Simulation summary

formula, symmetry, case, functional, remark, result
TiGeO4, P2/c, "Sb substituting for Ti, 1 in 4", LDA, doubtful, total spin magnetic moment of the cell 0.000 μ_B; largest on-site spin moment 0.000 μ_B
Co2Pt, -, "(001) slab, ~11 Å thick, outermost Co replaced by Ni", HISS, "doubtful: the cells may be in different spin or electronic states, so their differences needn't come from the stated change", net magnetic moment μ 1.34 Bohr magnetons per atom
Pd2In3, P-3m1, "(11-20) face, film 9.1 angstroms in thickness", WC, doubtful: it includes the strain energy of another functional's geometry, surface energy per unit area 0.99 J/m2
Ba2TiSnO6, Fm-3m, "vanadium substitutional on Sn, site fraction 1/4", PBEsol, -, total spin magnetic moment of the cell 1 μ_B